Relaxed structures from a DFT study of a Si vacancy near the interface of Al2O3 on 4H-SiC(0001)

They can include metastable forms and reference structures, such as a clean host or a free molecule. Learned potentials proposed many of the starting structures, and made any amorphous part.

A periodic cell (Al50C75H4O81Si74, net moment 2 μB), relaxed in r2SCAN:
284
Lattice="11.0974 0 0 -0.4268 11.0892 0 0.2194 0.2714 24.2736" pbc="T T T"
C 8.197 0.77 0.124
C 4.303 4.383 0.137
C 10.343 3.067 0.226
C 7.324 3.713 0.23
C 6.533 6.636 0.168
C 3.512 7.446 0.238
C 0.512 8.198 0.164
C 8.789 8.909 0.228
C 5.685 9.578 0.175
C 0.119 0.04 0.281
C 5.181 1.463 0.312
C 2.239 2.276 0.349
C 1.323 5.214 0.383
C 9.492 5.968 0.425
Si 4.786 6.123 0.696
Si 6.497 0.232 0.806
Si 8.617 2.504 0.801
Si 5.61 3.223 0.837
Si 1.764 6.998 0.844
Si 6.949 8.373 0.778
Si 0.474 1.848 0.89
Si 7.757 5.428 0.886
Si 4.113 9.036 0.923
Si 9.002 10.697 0.9
Si 3.511 0.996 1.02
Si 2.664 4.016 0.993
Si 9.988 7.682 0.984
Si 0.949 9.851 0.974
C 2.78 10.243 1.032
Si 10.732 4.73 1.062
C 3.491 9.583 2.521
C 4.689 6.018 2.582
C 7.143 8.489 2.623
C 6.432 0.298 2.728
C 8.589 2.518 2.734
C 0.464 1.808 2.779
C 5.595 3.264 2.75
C 2.596 4.057 2.843
C 7.736 5.466 2.778
C 1.755 7.003 2.76
C 9.896 7.703 2.841
C 0.776 9.944 2.847
C 8.977 10.673 2.77
C 3.433 1.186 2.87
C 10.714 4.746 2.89
Si 1.73 0.58 3.437
Si 9.847 1.314 3.412
Si 6.876 2.028 3.373
Si 8.992 4.234 3.438
Si 6.029 4.998 3.383
Si 3.038 5.797 3.406
Si 8.172 7.174 3.419
Si 2.101 8.741 3.409
Si 7.261 10.173 3.399
Si 4.275 11.002 3.402
Si 3.894 2.852 3.461
Si 0.902 3.521 3.466
Si 0.071 6.482 3.465
Si 10.229 9.443 3.461
C 1.738 0.571 5.324
C 9.855 1.307 5.308
C 6.867 2.038 5.283
C 3.891 2.809 5.341
C 0.901 3.518 5.341
C 8.996 4.252 5.325
C 6.014 5.007 5.284
C 3.033 5.759 5.303
C 0.053 6.482 5.341
C 8.152 7.211 5.306
C 2.17 8.706 5.3
C 10.261 9.442 5.339
C 7.289 10.171 5.289
C 4.302 10.922 5.29
C 5.158 7.967 5.517
Si 6.435 0.313 5.921
Si 3.45 1.071 5.933
Si 8.564 2.53 5.941
Si 5.602 3.285 5.934
Si 7.716 5.492 5.938
Si 4.735 6.221 5.936
Si 6.885 8.454 5.934
Si 3.865 9.211 5.934
Si 0.885 9.933 5.942
Si 8.99 10.673 5.943
Si 0.465 1.795 5.954
Si 2.608 4.031 5.952
Si 10.71 4.752 5.955
Si 1.759 6.981 5.952
Si 9.855 7.714 5.95
C 6.432 0.31 7.806
C 3.453 1.063 7.816
C 0.468 1.792 7.833
C 8.561 2.533 7.828
C 5.604 3.285 7.821
C 2.604 4.023 7.836
C 10.707 4.75 7.837
C 7.725 5.5 7.82
C 4.737 6.229 7.837
C 1.752 6.968 7.836
C 9.856 7.716 7.824
C 6.871 8.451 7.833
C 3.87 9.2 7.84
C 0.894 9.921 7.826
C 8.992 10.675 7.823
Si 5.165 1.555 8.437
Si 8.127 0.804 8.455
Si 2.18 2.294 8.458
Si 10.273 3.017 8.453
Si 7.302 3.792 8.476
Si 4.317 4.506 8.463
Si 1.319 5.242 8.475
Si 9.429 5.999 8.465
Si 6.449 6.722 8.473
Si 3.456 7.467 8.469
Si 0.465 8.193 8.468
Si 8.573 8.947 8.465
Si 5.586 9.678 8.473
Si 2.594 10.434 8.47
Si 10.71 11.148 8.453
C 8.109 0.795 10.348
C 5.165 1.565 10.307
C 10.261 3.001 10.332
C 9.444 6.013 10.336
C 8.565 8.951 10.339
C 10.717 11.132 10.336
C 2.187 2.294 10.366
C 7.31 3.81 10.392
C 4.317 4.5 10.356
C 1.315 5.22 10.379
C 6.454 6.718 10.359
C 3.446 7.459 10.367
C 0.472 8.18 10.362
C 5.577 9.673 10.381
C 2.597 10.439 10.369
Si 0.465 1.777 10.919
Si 8.546 2.515 10.915
Si 5.608 3.277 10.946
Si 8.988 10.669 10.931
Si 6.396 0.314 10.993
Si 3.476 1.077 10.968
Si 2.612 4.016 10.963
Si 10.676 4.739 10.964
Si 4.751 6.234 10.966
Si 1.741 6.935 10.98
Si 9.848 7.734 10.984
Si 6.863 8.438 11.019
Si 3.868 9.183 10.973
Si 0.898 9.899 10.973
Si 7.772 5.557 11.058
H 0.498 1.733 12.394
O 10.559 4.669 12.547
H 4.717 6.206 12.457
O 6.183 0.385 12.628
O 3.615 1.157 12.642
O 8.433 2.443 12.574
O 5.59 3.191 12.617
O 2.759 4.02 12.641
O 1.821 6.885 12.639
O 9.738 7.905 12.637
O 6.897 8.307 12.618
O 3.755 9.275 12.625
O 0.893 9.707 12.618
O 9.067 10.742 12.565
O 7.976 5.727 12.687
Al 4.254 10.851 13.508
Al 3.985 2.886 13.579
Al 8.088 7.436 13.588
Al 6.891 2.332 13.747
Al 9.344 4.098 13.687
Al 2.022 8.491 13.683
Al 10.152 9.427 13.724
Al 9.563 1.045 13.778
Al 2.553 5.425 13.94
O 10.322 2.62 14.161
O 10.478 11.117 14.438
O 7.956 1.023 14.617
O 5.096 1.9 14.639
O 7.717 3.758 14.583
O 8.683 8.898 14.644
O 2.727 10.148 14.62
O 3.917 4.374 14.741
O 2.889 7.085 14.721
O 0.482 8.748 14.775
O 2.035 1.688 14.874
Al 1.107 11.054 14.862
O 1.254 4.564 14.952
Al 0.71 2.816 15.068
O 9.736 5.231 15.07
O 5.173 10.438 15.137
O 7.583 6.822 15.265
Al 7.878 5.127 15.728
Al 6.693 11.167 15.796
Al 0.126 5.514 15.96
Al 3.855 9.599 16.078
Al 4.716 1.363 16.269
Al 8.112 8.376 16.26
Al 4.429 4.383 16.427
Al 2.887 7.164 16.483
O 1.01 6.882 16.623
Al 0.408 8.608 16.597
O 0.619 10.652 16.611
O 10.993 2.41 16.656
O 6.215 4.351 16.718
O 4.568 8.001 16.766
O 6.374 1.353 16.887
O 2.344 8.873 16.883
O 7.424 10.037 16.914
O 9.722 8.447 17.126
O 3.488 11.092 17.061
O 4.042 2.764 17.163
O 8.79 5.045 17.32
O 3.252 5.528 17.257
Al 0.259 0.925 17.51
Al 6.854 2.915 17.632
O 0.288 4.732 17.611
Al 9.982 3.588 17.724
O 7.236 7.497 17.79
Al 1.934 10.443 17.888
O 8.524 2.553 17.961
Al 5.458 7.775 18.312
O 1.845 1.1 18.362
Al 1.838 5.189 18.364
Al 8.541 6.434 18.383
O 10.135 0.211 18.544
Al 3.256 2.125 18.611
O 0.619 8.993 18.597
Al 7.182 10.301 18.7
Al 9.953 8.93 18.91
O 5.598 9.545 18.883
O 2.317 3.578 19.17
O 10.481 2.779 19.3
O 6.22 3.36 19.316
Al 9.146 1.482 19.371
O 5.511 6.226 19.438
O 9.788 7.178 19.396
O 4.572 1.149 19.531
O 2.615 10.054 19.467
O 7.39 0.808 19.564
O 3.747 7.88 19.567
O 8.347 9.374 19.644
O 1.642 6.408 19.66
Al 1.98 8.303 19.656
Al 4.283 10.405 19.691
O 8.205 5.394 19.795
Al 6.561 4.958 19.965
Al 0.902 2.968 20.08
Al 5.951 1.986 20.419
Al 4.44 6.834 20.758
Al 9.421 6.231 20.919
O 1.355 1.528 21.012
O 10.439 9.64 21.092
O 9.581 1.067 21.186
O 0.674 4.272 21.201
Al 1.482 5.909 21.421
Al 8.593 9.178 21.425
O 4.475 10.14 21.438
Al 11.169 0.311 21.486
O 4.386 2.679 21.522
O 1.736 8.514 21.474
O 3.404 5.596 21.586
O 10.948 6.8 21.746
O 8.281 7.389 21.685
O 5.679 7.732 21.724
O 7.182 2.267 21.816
O 6.485 5.041 21.791
Al 2.914 1.603 21.966
O 7.24 10.247 21.979
O 9.244 4.652 22.061
Al 2.932 9.59 22.251
Al 8.23 0.85 22.367
Al 0.114 8.467 22.424
Al 7.675 3.878 22.547
Al 6.872 6.713 22.491
Al 5.692 9.411 22.489
Al 3.934 4.138 22.57
Al 10.863 4.245 22.747
O 2.413 11.155 22.668
O 9.393 9.108 23.142
O 11.278 0.29 23.193
O 2.583 2.88 23.168
O 1.241 5.312 23.231
O 3.753 8.32 23.165
H 5.325 1.732 23.493
H 9.76 6.301 23.611

A periodic cell (Al50C75H4O81Si74, charge -1, net moment 1 μB), relaxed in r2SCAN:
284
Lattice="11.0974 0 0 -0.4268 11.0892 0 0.2194 0.2714 24.2736" pbc="T T T"
C 8.205 0.76 0.127
C 4.306 4.388 0.146
C 10.351 3.068 0.237
C 7.329 3.705 0.234
C 6.522 6.625 0.172
C 0.504 8.209 0.174
C 8.744 8.888 0.239
C 5.681 9.57 0.177
C 0.107 0.075 0.313
C 5.185 1.461 0.314
C 3.506 7.447 0.251
C 2.247 2.292 0.359
C 1.322 5.222 0.39
C 9.492 5.963 0.429
Si 4.784 6.127 0.705
Si 6.507 0.226 0.8
Si 8.627 2.49 0.797
Si 5.614 3.221 0.838
Si 1.754 7.008 0.849
Si 6.968 8.363 0.763
Si 0.487 1.829 0.89
Si 7.755 5.423 0.885
Si 4.109 9.042 0.925
Si 9.036 10.659 0.878
Si 3.512 0.998 1.016
Si 2.665 4.021 0.997
Si 9.967 7.687 0.976
Si 0.93 9.875 0.968
C 2.771 10.247 1.036
Si 10.73 4.727 1.064
C 3.481 9.592 2.514
C 4.69 6.027 2.602
C 7.121 8.483 2.631
C 6.434 0.296 2.727
C 8.593 2.517 2.736
C 0.473 1.822 2.791
C 5.599 3.264 2.753
C 2.599 4.065 2.849
C 7.737 5.465 2.78
C 1.752 7.007 2.766
C 9.893 7.705 2.841
C 8.977 10.677 2.775
C 3.435 1.19 2.871
C 10.715 4.75 2.896
C 0.77 9.951 2.851
Si 1.728 0.586 3.434
Si 9.856 1.307 3.402
Si 6.881 2.024 3.367
Si 8.994 4.232 3.433
Si 6.031 4.998 3.383
Si 3.036 5.803 3.409
Si 8.168 7.182 3.41
Si 2.094 8.75 3.4
Si 7.271 10.17 3.386
Si 4.277 11.004 3.392
Si 3.895 2.855 3.458
Si 0.903 3.523 3.467
Si 0.067 6.488 3.461
Si 10.222 9.449 3.457
C 1.74 0.572 5.327
C 9.857 1.308 5.309
C 6.869 2.036 5.283
C 3.893 2.81 5.343
C 0.903 3.521 5.347
C 8.998 4.252 5.326
C 6.016 5.004 5.288
C 3.033 5.76 5.308
C 0.053 6.484 5.343
C 8.155 7.21 5.305
C 2.17 8.707 5.298
C 10.262 9.442 5.341
C 7.291 10.172 5.288
C 4.304 10.922 5.287
C 5.164 7.961 5.494
Si 6.439 0.311 5.914
Si 3.452 1.07 5.927
Si 0.466 1.796 5.949
Si 8.568 2.529 5.935
Si 5.604 3.282 5.93
Si 7.72 5.492 5.934
Si 4.738 6.219 5.928
Si 1.758 6.983 5.947
Si 9.856 7.715 5.946
Si 6.889 8.454 5.922
Si 3.866 9.211 5.918
Si 0.885 9.934 5.936
Si 8.991 10.674 5.937
Si 2.609 4.032 5.95
Si 10.712 4.753 5.952
C 6.434 0.31 7.805
C 3.455 1.062 7.816
C 0.469 1.792 7.834
C 8.562 2.533 7.829
C 5.606 3.284 7.821
C 2.606 4.022 7.838
C 10.708 4.751 7.839
C 7.727 5.499 7.82
C 4.739 6.23 7.834
C 1.753 6.968 7.837
C 9.857 7.716 7.825
C 6.871 8.451 7.828
C 3.875 9.197 7.831
C 0.896 9.92 7.826
C 8.994 10.675 7.823
Si 5.167 1.555 8.434
Si 10.712 11.148 8.45
Si 8.129 0.803 8.451
Si 2.182 2.293 8.456
Si 10.274 3.017 8.451
Si 7.304 3.791 8.473
Si 4.319 4.506 8.459
Si 1.32 5.242 8.472
Si 9.43 5.999 8.463
Si 6.451 6.723 8.468
Si 3.458 7.466 8.463
Si 0.466 8.194 8.465
Si 8.574 8.947 8.46
Si 5.588 9.678 8.466
Si 2.597 10.433 8.462
C 8.111 0.795 10.348
C 5.167 1.565 10.307
C 10.262 3.001 10.332
C 9.445 6.014 10.336
C 8.566 8.951 10.338
C 10.718 11.131 10.336
C 2.189 2.294 10.367
C 7.311 3.81 10.393
C 4.319 4.501 10.356
C 1.317 5.22 10.38
C 6.455 6.719 10.358
C 3.447 7.459 10.364
C 0.473 8.179 10.361
C 5.579 9.672 10.378
C 2.599 10.438 10.366
Si 0.467 1.777 10.917
Si 8.547 2.515 10.914
Si 5.609 3.277 10.946
Si 8.988 10.668 10.929
Si 6.398 0.313 10.99
Si 3.478 1.076 10.965
Si 2.613 4.016 10.961
Si 10.677 4.739 10.963
Si 4.753 6.235 10.963
Si 1.742 6.936 10.978
Si 9.848 7.735 10.983
Si 6.864 8.438 11.017
Si 3.87 9.182 10.97
Si 0.9 9.898 10.971
Si 7.773 5.557 11.056
H 0.498 1.733 12.393
O 10.56 4.67 12.546
H 4.718 6.208 12.455
O 6.184 0.386 12.626
O 3.616 1.156 12.64
O 8.432 2.441 12.573
O 5.588 3.19 12.618
O 2.761 4.02 12.642
O 1.822 6.886 12.639
O 9.738 7.906 12.637
O 6.9 8.306 12.616
O 3.76 9.274 12.622
O 0.895 9.706 12.616
O 9.064 10.741 12.564
O 7.978 5.725 12.686
Al 4.256 10.848 13.507
Al 3.982 2.883 13.58
Al 8.088 7.437 13.591
Al 6.89 2.332 13.748
Al 9.342 4.103 13.686
Al 2.019 8.492 13.685
Al 10.151 9.428 13.726
Al 9.561 1.046 13.775
Al 2.553 5.424 13.943
O 10.32 2.622 14.158
O 10.479 11.12 14.433
O 7.955 1.022 14.617
O 5.093 1.897 14.64
O 7.717 3.76 14.583
O 8.684 8.897 14.649
O 2.727 10.148 14.613
O 3.917 4.372 14.746
O 2.888 7.084 14.722
O 0.479 8.752 14.777
O 2.034 1.692 14.866
Al 1.107 11.055 14.863
O 1.251 4.566 14.951
Al 0.708 2.818 15.068
O 9.737 5.234 15.066
O 5.179 10.429 15.129
O 7.582 6.821 15.265
Al 7.878 5.127 15.734
Al 6.69 11.166 15.799
Al 0.124 5.516 15.964
Al 3.86 9.598 16.076
Al 4.713 1.372 16.274
Al 8.113 8.378 16.271
Al 4.428 4.385 16.435
Al 2.883 7.167 16.486
O 1.006 6.886 16.618
Al 0.401 8.612 16.607
O 0.616 10.656 16.607
O 10.993 2.412 16.652
O 6.216 4.349 16.721
O 4.567 7.999 16.767
O 6.373 1.358 16.881
O 2.344 8.878 16.87
O 7.419 10.036 16.916
O 3.49 11.093 17.046
O 9.718 8.452 17.14
O 4.04 2.768 17.17
O 8.8 5.057 17.317
O 3.248 5.531 17.259
Al 0.26 0.93 17.515
Al 6.851 2.913 17.645
O 0.292 4.735 17.611
Al 9.985 3.593 17.729
O 7.232 7.494 17.79
Al 1.939 10.444 17.882
O 8.525 2.562 17.962
O 1.853 1.1 18.346
Al 5.449 7.774 18.323
Al 1.838 5.193 18.376
Al 8.546 6.442 18.39
O 10.128 0.209 18.531
Al 3.255 2.128 18.626
O 0.625 8.993 18.589
Al 7.182 10.297 18.708
Al 9.961 8.946 18.945
O 5.593 9.546 18.882
O 2.315 3.583 19.171
O 10.491 2.774 19.289
O 6.216 3.363 19.32
Al 9.146 1.478 19.373
O 5.513 6.226 19.445
O 9.791 7.181 19.404
O 7.387 0.811 19.549
O 4.576 1.15 19.528
O 2.623 10.052 19.453
O 3.745 7.87 19.562
O 1.637 6.412 19.667
Al 1.979 8.309 19.669
O 8.338 9.367 19.653
Al 4.286 10.407 19.703
O 8.212 5.384 19.788
Al 6.566 4.96 19.974
Al 0.901 2.975 20.089
Al 5.942 1.995 20.435
Al 4.436 6.834 20.767
Al 9.42 6.228 20.929
O 1.372 1.528 20.986
O 10.439 9.653 21.059
O 9.576 1.074 21.171
O 0.667 4.279 21.204
Al 1.471 5.921 21.437
Al 8.594 9.166 21.445
O 4.471 10.125 21.441
Al 11.168 0.324 21.508
O 4.387 2.682 21.519
O 1.727 8.527 21.478
O 3.4 5.595 21.587
O 8.257 7.371 21.668
O 5.672 7.73 21.73
O 7.184 2.263 21.815
O 6.485 5.032 21.793
O 10.942 6.811 21.751
Al 2.901 1.609 21.977
O 7.24 10.249 21.976
O 9.246 4.645 22.061
Al 2.926 9.585 22.276
Al 8.244 0.847 22.379
Al 0.082 8.487 22.446
Al 6.862 6.707 22.501
Al 5.697 9.413 22.495
Al 7.678 3.872 22.555
Al 3.933 4.14 22.579
O 2.437 11.162 22.672
Al 10.864 4.236 22.761
O 9.416 9.089 23.113
O 11.294 0.402 23.18
O 2.589 2.895 23.166
O 1.238 5.317 23.235
O 3.739 8.299 23.168
H 5.329 1.733 23.495
H 9.759 6.294 23.615

A periodic cell (Al50C75H4O81Si74), relaxed in r2SCAN:
284
Lattice="11.0974 0 0 -0.4268 11.0892 0 0.2194 0.2714 24.2736" pbc="T T T"
C 8.2 0.771 0.125
C 10.349 3.074 0.231
C 7.329 3.713 0.23
C 4.311 4.399 0.157
C 6.533 6.633 0.169
C 0.502 8.211 0.173
C 8.767 8.907 0.249
C 5.679 9.579 0.182
C 0.107 0.075 0.308
C 5.182 1.47 0.313
C 3.506 7.458 0.251
C 2.248 2.301 0.355
C 1.323 5.226 0.386
C 9.493 5.97 0.428
Si 4.794 6.146 0.702
Si 6.505 0.236 0.8
Si 8.626 2.499 0.793
Si 5.618 3.229 0.837
Si 1.754 7.01 0.846
Si 6.942 8.363 0.785
Si 0.485 1.84 0.884
Si 7.761 5.425 0.883
Si 4.101 9.056 0.925
Si 9.023 10.683 0.881
Si 3.508 1.009 1.015
Si 2.666 4.027 0.996
Si 9.975 7.686 0.982
Si 0.928 9.876 0.969
C 2.763 10.259 1.04
Si 10.732 4.729 1.06
C 3.469 9.605 2.508
C 4.709 6.034 2.614
C 7.109 8.463 2.644
C 6.428 0.301 2.727
C 8.592 2.515 2.733
C 0.466 1.817 2.785
C 5.594 3.27 2.75
C 2.607 4.073 2.847
C 7.744 5.458 2.78
C 1.752 7.01 2.763
C 9.889 7.704 2.842
C 0.763 9.951 2.849
C 8.962 10.656 2.767
C 3.429 1.198 2.869
C 10.717 4.748 2.892
Si 1.725 0.586 3.435
Si 9.848 1.305 3.404
Si 6.884 2.028 3.373
Si 9 4.226 3.436
Si 6.046 5.002 3.399
Si 3.037 5.816 3.422
Si 8.167 7.165 3.426
Si 2.091 8.753 3.402
Si 7.247 10.166 3.402
Si 4.268 11.01 3.393
Si 3.894 2.86 3.463
Si 0.903 3.524 3.467
Si 0.067 6.481 3.465
Si 10.219 9.444 3.461
C 1.74 0.569 5.324
C 9.855 1.301 5.304
C 6.87 2.033 5.283
C 3.894 2.807 5.343
C 0.904 3.516 5.343
C 9 4.246 5.325
C 6.02 4.996 5.292
C 3.034 5.755 5.311
C 0.054 6.479 5.342
C 8.159 7.202 5.31
C 2.169 8.703 5.295
C 10.26 9.438 5.34
C 7.289 10.166 5.291
C 4.303 10.919 5.284
C 5.168 7.947 5.485
Si 6.436 0.308 5.919
Si 3.451 1.066 5.93
Si 8.568 2.524 5.94
Si 5.604 3.275 5.937
Si 7.725 5.484 5.943
Si 4.741 6.212 5.926
Si 6.89 8.444 5.917
Si 3.866 9.205 5.905
Si 0.884 9.931 5.938
Si 8.992 10.669 5.941
Si 0.466 1.791 5.951
Si 2.609 4.025 5.955
Si 10.713 4.748 5.956
Si 1.758 6.98 5.952
Si 9.86 7.71 5.951
C 6.434 0.306 7.804
C 3.455 1.058 7.814
C 0.468 1.788 7.832
C 8.563 2.528 7.828
C 5.606 3.279 7.822
C 2.605 4.017 7.837
C 10.709 4.746 7.838
C 7.728 5.493 7.821
C 4.74 6.226 7.834
C 1.752 6.963 7.836
C 9.858 7.711 7.824
C 6.868 8.444 7.825
C 3.879 9.188 7.824
C 0.896 9.915 7.823
C 8.993 10.671 7.821
Si 5.167 1.55 8.437
Si 8.129 0.799 8.454
Si 2.181 2.287 8.458
Si 10.274 3.012 8.454
Si 7.304 3.785 8.478
Si 4.317 4.497 8.46
Si 1.32 5.236 8.476
Si 9.432 5.994 8.466
Si 6.452 6.716 8.47
Si 3.457 7.461 8.463
Si 0.466 8.19 8.467
Si 8.578 8.943 8.459
Si 5.587 9.674 8.466
Si 2.595 10.429 8.459
Si 10.713 11.144 8.451
C 8.11 0.791 10.346
C 5.167 1.561 10.306
C 10.262 2.996 10.332
C 9.445 6.009 10.335
C 8.565 8.947 10.333
C 10.718 11.127 10.335
C 2.189 2.289 10.365
C 7.311 3.805 10.393
C 4.318 4.497 10.354
C 1.316 5.215 10.379
C 6.454 6.715 10.354
C 3.447 7.455 10.361
C 0.472 8.175 10.359
C 5.578 9.668 10.373
C 2.6 10.432 10.36
Si 0.467 1.772 10.919
Si 8.547 2.51 10.916
Si 5.609 3.273 10.947
Si 8.988 10.665 10.929
Si 6.397 0.309 10.991
Si 3.478 1.071 10.966
Si 2.612 4.011 10.963
Si 10.676 4.735 10.964
Si 4.752 6.231 10.962
Si 1.741 6.931 10.978
Si 9.848 7.73 10.983
Si 6.863 8.434 11.014
Si 3.87 9.178 10.97
Si 0.9 9.893 10.97
Si 7.772 5.553 11.057
H 0.5 1.728 12.394
O 10.557 4.668 12.546
H 4.72 6.207 12.453
O 6.183 0.376 12.623
O 3.616 1.149 12.639
O 8.432 2.436 12.573
O 5.587 3.186 12.616
O 2.76 4.016 12.64
O 1.824 6.882 12.637
O 9.736 7.905 12.633
O 6.896 8.306 12.612
O 3.76 9.27 12.619
O 0.899 9.702 12.613
O 9.065 10.737 12.562
O 7.972 5.729 12.683
Al 4.256 10.843 13.508
Al 3.98 2.879 13.583
Al 8.085 7.436 13.589
Al 9.347 4.097 13.691
Al 2.019 8.488 13.685
Al 10.152 9.424 13.726
Al 9.561 1.043 13.777
Al 6.89 2.332 13.751
Al 2.553 5.422 13.944
O 10.323 2.618 14.158
O 10.482 11.116 14.43
O 7.955 1.021 14.616
O 5.097 1.898 14.639
O 7.719 3.759 14.581
O 8.681 8.897 14.643
O 2.727 10.145 14.614
O 3.916 4.371 14.742
O 2.888 7.083 14.721
O 0.479 8.744 14.773
O 2.04 1.694 14.863
Al 1.11 11.058 14.862
O 1.252 4.566 14.951
Al 0.711 2.818 15.068
O 9.737 5.233 15.067
O 5.175 10.433 15.133
O 7.58 6.821 15.263
Al 7.875 5.127 15.73
Al 6.691 11.165 15.798
Al 0.125 5.516 15.963
Al 3.857 9.599 16.078
Al 4.716 1.367 16.272
Al 8.111 8.376 16.263
Al 4.428 4.384 16.43
Al 2.886 7.166 16.485
O 1.009 6.884 16.622
Al 0.406 8.61 16.599
O 0.619 10.656 16.607
O 10.994 2.411 16.652
O 6.216 4.35 16.716
O 4.567 8.001 16.767
O 6.375 1.355 16.884
O 2.343 8.876 16.878
O 7.421 10.034 16.915
O 9.721 8.449 17.126
O 3.489 11.093 17.054
O 4.042 2.766 17.165
O 8.794 5.048 17.316
O 3.252 5.53 17.258
Al 0.258 0.928 17.512
Al 6.854 2.915 17.636
O 0.29 4.734 17.61
Al 9.984 3.59 17.725
O 7.235 7.494 17.789
Al 1.935 10.445 17.886
O 8.526 2.557 17.96
Al 5.455 7.778 18.315
O 1.848 1.101 18.355
Al 1.838 5.193 18.368
Al 8.54 6.433 18.384
O 10.127 0.211 18.533
Al 3.255 2.128 18.617
O 0.618 8.996 18.596
Al 7.184 10.301 18.704
Al 9.951 8.932 18.915
O 5.598 9.546 18.885
O 2.318 3.583 19.17
O 10.487 2.778 19.293
O 6.218 3.362 19.315
Al 9.147 1.482 19.37
O 5.513 6.231 19.444
O 9.788 7.176 19.394
O 4.572 1.151 19.534
O 2.617 10.055 19.463
O 7.387 0.812 19.559
O 3.745 7.88 19.565
O 8.346 9.373 19.649
O 1.641 6.413 19.664
Al 1.978 8.309 19.663
Al 4.284 10.407 19.696
O 8.207 5.384 19.792
Al 6.561 4.958 19.968
Al 0.903 2.974 20.082
Al 5.952 1.989 20.422
Al 4.437 6.839 20.76
Al 9.421 6.229 20.919
O 1.366 1.534 21.002
O 10.434 9.648 21.1
O 9.579 1.075 21.175
O 0.673 4.278 21.203
Al 1.476 5.918 21.427
Al 8.593 9.173 21.436
O 4.472 10.135 21.441
Al 11.17 0.325 21.506
O 4.393 2.689 21.524
O 1.732 8.522 21.482
O 3.404 5.603 21.592
O 10.943 6.807 21.748
O 8.264 7.379 21.665
O 5.67 7.734 21.736
O 7.184 2.267 21.816
O 6.481 5.037 21.794
Al 2.911 1.615 21.971
O 7.24 10.251 21.98
O 9.245 4.65 22.062
Al 2.927 9.597 22.262
Al 8.241 0.852 22.369
Al 0.094 8.478 22.434
Al 7.678 3.876 22.546
Al 6.868 6.711 22.489
Al 5.696 9.417 22.491
Al 3.94 4.149 22.572
O 2.427 11.169 22.675
Al 10.865 4.242 22.75
O 9.375 9.072 23.144
O 11.269 0.35 23.189
O 2.596 2.902 23.168
O 1.239 5.32 23.235
O 3.745 8.321 23.177
H 5.329 1.742 23.493
H 9.762 6.3 23.614
